Calculated properties

[r²SCAN with independent particles and HSE06's gap, at 228 nm] Cs2VOF5 in I4mm, gap: HSE06, wavelength: 228, thickness: 500: n(228 nm) = 1.92, birefringence (λ = 228 nm) = 0.374